[r²SCAN] Ti3BO in Cmcm, (010) surface: work function = 3.92 eV
[r²SCAN] Ni₂Pd₄Cu₃In₃ in P4/mmm, (103) facet: work function = 4.49 eV